| compound | symmetry | case | theory | remark | surface formation energy [J/m²] |
|---|---|---|---|---|---|
| Al9Sb5Te6 | Pmm2 | (001) surface | r2SCAN+rVV10 | may be polar | 0.46 |
| Sr2AgHg2(AsO4)3 | I4_1/acd, no. 142 | (100) face | r2SCAN | may be polar | 0.89 |
| SbTeBr | Pnma, no. 62 | (101) face | r2SCAN+D4 | - | 0.16 |
| Cs2NaFeF6 | Fm-3m, no. 225 | (110) face | r2SCAN | - | 0.42 |
| TiWRe2 | R-3m | (11-20) surface | PBEsol | - | 3.45 |
| BiAsSe2S | R3m | (01-18) surface | r2SCAN+rVV10 | perhaps lowered by a distortion | 0.30 |
| ThReCo | Imma, no. 74 | (103) face | r2SCAN | - | 1.87 |
| Fe3Co4Ga | Im-3m, no. 229 | (110) face | r2SCAN | - | 2.48 |
| YThB5 | P2_1/c, no. 14 | (11-1) face | r2SCAN | - | 1.54 |
| CsSnBi | C222_1, no. 20 | (110) face | r2SCAN | - | 0.17 |
| Mg4Zr15O34 | P-1, no. 2 | (10-2) face | r2SCAN | - | 1.24 |
| Zr6ON2 | Pnnm, no. 58 | (112) face | r2SCAN | - | 1.88 |
| SrLaNb2O3N3 | Pm, no. 6 | (101) face | r2SCAN | may be polar | 1.40 |
| LiLu2O2(BO3) | Pbam, no. 55 | (201) face | r2SCAN | - | 0.90 |
| HfZrCo2Sb2 | P-4m2 | (111) surface, no spin | r2SCAN | may be polar | 2.09 |
| BaLa3SbSi3O13 | P2_1, no. 4 | (010) face | r2SCAN | perhaps lowered by a distortion | 1.12 |
| PdGaO2 | P6_3/mmc, no. 194 | (10-10) face | r2SCAN | - | 1.08 |
| KBaCu2Sb2 | Pnnm, no. 58 | (120) face | r2SCAN+rVV10 | - | 0.75 |
| MoB2S4 | P-6m2 | (0001) surface | r2SCAN+rVV10 | - | 0.17 |
| LiLuMg12Se13S | P3m1 | (10-19) surface | r2SCAN+rVV10 | may be polar | 0.58 |
| TlBi2SbTe2I6 | C2, no. 5 | (11-1) face | r2SCAN+rVV10 | perhaps lowered by a distortion | 0.23 |
| Ba3PbO | P6_3/mmc, no. 194 | (11-21) face | r2SCAN | may be polar | 0.57 |
| AgBi3O6 | P2_1/c, no. 14 | (111) face | r2SCAN | - | 0.61 |
| LuHO | F-43m, no. 216 | (110) face | r2SCAN | - | 1.09 |
| TeSeO4 | Pbam | (011) surface | r2SCAN+rVV10 | - | 0.56 |
| BaPd3Sb5 | P6/mmm, no. 191 | (0001) face | r2SCAN | perhaps lowered by a distortion | 0.27 |
| FeF3 | P6_322, no. 182 | (10-10) face | r2SCAN+U | - | 0.64 |
| CuAl2-type Ta2Ni | - | (001) face, without spin polarization | r2SCAN | - | 2.95 |
| ScTiO3 | Cc, no. 9 | (11-1) face | r2SCAN | - | 1.26 |
| tuite (Ca3(PO4)2) | - | (01-15) face | r2SCAN | - | 0.85 |
| Mg4Al11Ge4BN20 | P1 | (100) surface | r2SCAN | - | 2.04 |
| CuAl2Si2As5 | C2, no. 5 | (103) face | r2SCAN | - | 0.78 |